Calculated properties

Q: What does HSE06 give for hexagonal Fr₂ZnCdAs₂ (P6̄m2) (superlattice with a 2 + 2 repeat)?
A: The elastic constant C44 is 10.73 GPa, the Poisson's ratio (Hill average) is 0.252, the longitudinal speed of sound in a polycrystal is 2.840 km/s, the transverse speed of sound in a polycrystal is 1.636 km/s and the elastic Debye temperature is 166.0 K.

Task: estimate the PBEsol result for SrAgBi (P63mc).
Answer: elastic constant C44 30.38 GPa, Poisson's ratio (Hill average) 0.251, longitudinal speed of sound in a polycrystal 2.986 km/s, transverse speed of sound in a polycrystal 1.722 km/s and elastic Debye temperature 186.9 K